PdFeCl₄ (I-4), Fe-site Al (Al_Fe), on 1 of 4 sublattice sites / TM / computed energy separation between the highest filled and lowest empty states 0.000 eV
tungsten monoboride (C2/c), B-site Se (Se_B), on 1 of 14 sublattice sites / DFT-r2SCAN / length of lattice vector a 3.200 Å / cell parameter along the b axis 8.374 Å / c-axis length 3.228 Å / mean dopant–neighbour distance over the 2 closest atoms 2.335 Å / relative change in volume per atom 4.519 %
Sr₂RuGa₆ (P-3), Ga-site Hg (Hg_Ga), on 1 of 18 sublattice sites / PET-OMat-S (machine-learned potential) / energy of substitution 0.33 eV
HfZrCSb (P-3m1), neutral native C interstitial (Cᵢ), relative to the pure elements, supercell of 32 atoms / DFT-r2SCAN / E_form 1.97 eV